DFT results

r²SCAN+rVV10 run on a 6-atom Co cluster on bare GaN(10-10), unreacted with the surface (remark: this method missed its lab check; the flat form isn't level) finished: energy of the heaped or upright form less the flat-lying form = 0.10 eV
PBEsol (partly with r²SCAN force constants) + T-matrix run on C [Fd-3m], interstitial Zn, charge -1, 1 unpaired electron (remark: not checked against measurements; leaves out scattering by the defect's spin or reorientation; from a small supercell, whose images affect the defect strongly) finished: frequency of resonant phonon scattering = 6.8 THz
DFT-HSE06 run on nitrogen incorporated in place of oxygen in an amorphous oxide of In, Ga and Zn in the atomic ratio 2:2:1, site average, EF at the conduction-band edge, referenced to ½N2 and ½O2 (remark: a learned potential made the glass; not checked against measurements, and a related check on crystals missed) finished: energy of formation for charge state +1 = 5.62 eV, energy of formation for charge state -1 = 3.90 eV
transition-state theory on HSE06-D3(BJ)//r²SCAN+rVV10 run on Cu2O(100) with 5.6 bridging OH/nm² (model of native copper oxide), (2,4-dimethylpentadienyl)(ethylcyclopentadienyl)ruthenium adsorbed, A = 1.43 nm², P = 10 Pa (remark: not checked against measurements; crowded by its periodic images) finished: log10 of the equilibrium fractional coverage by the intact molecule at 250 °C, ignoring reactions = -2.6
rev-vdW-DF2 run on cleavage of chlorine from surface-bound MoOCl3, with MoOCl2 and Cl both staying adsorbed, on Mo3Si(110) terminated by silicon (remark: this method missed its lab check) finished: ETS − EIS, with the adsorbed reactant as initial state = 0.14 eV, TS energy vs. gas-phase reactant = -3.10 eV
r²SCAN+rVV10 run on O* on clean RuO2(110), areal density of adsorbates: 0.85 nm⁻² (remark: may include a change of the slab's magnetic state; the slab's magnetism is unchecked; the slab's magnetism is probably much exaggerated) finished: slab deformation energy = 0.67 eV, interaction energy of the deformed adsorbate and surface = -4.55 eV, non-local dispersion part of the adsorption energy = -0.11 eV, change in vibrational zero-point energy (ZPE) due to adsorption = 0.08 eV, highest harmonic ν̃ of the adsorbate = 872 1/cm
ωB97M-V//ωB97X-D3(BJ) run on complex between the products MoO(NH2)F3 and SiF(NH2)3 of the gas-phase reaction of MoOF4 with Si(NH2)4, singlet; second reactant: a molecular model of an amino group; surface modeled: silicon nitride (remark: not checked against measurements) finished: relative enthalpy at 298 K (vs. separated reactants) = -137.8 kJ/mol
ωB97X-D3(BJ) run on gaseous Mo(OMe)3, name: trimethoxomolybdenum finished: zero-point energy = 3.391 eV
rev-vdW-DF2 run on a parallel bilayer of WSe2 sliding from AbA BcB to AbA CaC stacking, at -4% biaxial strain, sites lettered from the bottom, anions in capitals (remark: not checked against measurements) finished: lattice const. (fixed to the 1L value at this strain) = 3.167 Å, change in the electrostatic potential jump, upper minus lower vacuum = 74.0 mV, 2D ferroelectric polarization (half the magnitude of the out-of-plane dipole change per area on switching) = 0.328 pC/m, 2D elastic stiffness c11 (single layer) = 172.1 N/m, 2D elastic stiffness c12 (single layer) = 30.0 N/m
r²SCAN-D4//ωB97X-D3(BJ) run on an intermediate of the gas-phase ligand exchange MoOCl4 + Al(C2H5)3 → MoO(C2H5)Cl3 + Al(C2H5)2Cl, singlet, with both the old and the new bonds, off the path (remark: not checked against measurements) finished: relative enthalpy at 298 K (vs. separated reactants) = -49.4 kJ/mol
HISS run on one Cl atom replacing one O atom in a-InGaZnO4 at a reduced density of 4.75 g/cm³, first coordination shell of the O site before defect formation: Ga 1.88 Å, Zn 2.01 Å, In 2.26 Å, In 2.45 Å (remark: a learned potential made the glass; not checked against measurements; one site in one model) finished: incorporation energy of ½Cl2 into the O vacancy (initial charge 0, final charge +1, Fermi energy at the CBM, negative if exothermic) = -2.13 eV, incorporation energy of ½Cl2 into the O vacancy (initial charge +2, final charge +1, Fermi energy at the CBM, negative if exothermic) = -2.91 eV
rev-vdW-DF2 run on bare Mo(110), ordered monolayer of the phosphonic acid C12H27O3P (R-PO(OH)2 → RPO3H* + ½ H2, R = dodecyl), 4.77 molecules per nm², 1 per cell finished: n(gauche) for the tail bonds = 0 per cell, mean count of surface attachment bonds = 3 per molecule, average O–Mo bond length (molecule–surface) = 2.27 Å
DFT-r2SCAN run on In-Zn-O in the amorphous phase (In:Zn at. ratio 1:5), Zn atom (neighbours O at 1.92, 1.93, 1.99 and 2.00 Å; H at 2.12 Å; nearest metal Zn at 2.69 Å; 2.12 Å from the defect) at interstitial H (charge 0; as H on metal; nearest metals Zn at 1.7 Å, Zn at 1.8 Å, Zn at 2.1 Å, Zn at 3.0 Å and Zn at 3.1 Å) (remark: a learned potential made the glass; the structure isn't a minimum in HSE06; the isotropic part lacks core polarization; this form is never the stable one in HSE06) finished: isotropic part of the ⁶⁷Zn hyperfine interaction = -21.4 MHz, smallest-magnitude ⁶⁷Zn A-tensor principal component = -16.0 MHz, intermediate-magnitude principal component of the zinc-67 hyperfine interaction = -20.6 MHz, ⁶⁷Zn hyperfine tensor eigenvalue of greatest magnitude = -27.5 MHz
PBE0-D3(BJ)/SMD//B3LYP-D4 with 12 explicit outer waters run on aqueous equilibrium [HfCl(OH)(H2O)6]²⁺ + Cl⁻ + H⁺ ⇌ [HfCl2(H2O)5]²⁺ + 2 H2O (remark: not checked against measurements, and ωB97M-V/SMD's mean absolute error on binding constants is 1.8 log units) finished: log10 equilibrium constant (25 °C) = 1.0
ωB97M-V//ωB97X-D3(BJ) run on the gas-phase dissociation HfF(NH2)⁺ → Hf(NH2) + F⁺ (remark: not checked against measurements) finished: energy of dissociation at 0 K = 17.27 eV
RPBE//rev-vdW-DF2 run on reaction Ru(dmpd)* + O* → Ru* + CH3C(CH2)CHC(CH3)CH2O* on Ru(0001), dmpd: 2,4-dimethylpentadienyl (remark: this method puts whole depositions too far uphill) finished: ΔEr (each adsorbed species calculated separately) = 1.12 eV